compound & system & theory & remark & formation energy of the substitutional atom, bulk Al and Ta references [eV] \\
\hline
amorphous Ta$_2$N with one Ta atom replaced by Al & avg. over sites & PBEsol on r2SCAN geometries & not checked against measurements; a learned potential made the glass & 0.67 \\